Q: What does PET-OMat-S (machine-learned potential) give for trigonal VSi2C2Sn [P3m1, trigonal]?
A: The lowest optical phonon at the zone centre (negative if imaginary) is 51.13 cm⁻¹.

Task: estimate the DFT (PBEsol) result for SnSi2Ge3 [I-4m2].
Answer: lowest optical phonon at the zone centre (negative if imaginary) 60.29 cm⁻¹

Task: estimate the MACE-MPA-0 (machine-learned potential) result for monoclinic InSc2BN4 [Cm, monoclinic].
Answer: lowest optical phonon at the zone centre (negative if imaginary) -501.5 cm⁻¹

Q: What does DFT (PBEsol) give for tetragonal SnSi3 [P-4m2, tetragonal] (constrained to the GeSi3 lattice)?
A: The lowest optical phonon at the zone centre (negative if imaginary) is 29.44 cm⁻¹.

Q: What does PET-MAD-S 1.6 (machine-learned potential) give for orthorhombic In6P5As [C222, orthorhombic] (-0.8% equibiaxial strain in (001))?
A: The lowest optical phonon at the zone centre (negative if imaginary) is 59.90 cm⁻¹.

Q: What does PET-OMat-S (machine-learned potential) give for monoclinic Si6CSn5 [Cm, monoclinic]?
A: The lowest optical phonon at the zone centre (negative if imaginary) is 29.46 cm⁻¹.

Q: What does optB88-vdW give for tetragonal HfGeN2 [P4/mmm, tetragonal]?
A: The lowest optical phonon at the zone centre (negative if imaginary) is -81.91 cm⁻¹.

Q: What does PBE+D3(BJ) give for monoclinic AlCl3 [C2/m, monoclinic]?
A: The lowest optical phonon at the zone centre (negative if imaginary) is 113.2 cm⁻¹, the mean electronic relative permittivity is 3.103 and the long-wavelength refractive index (mean over directions) is 1.761.
In experiments on it, the refractive index is 1.56 (at 589 nm).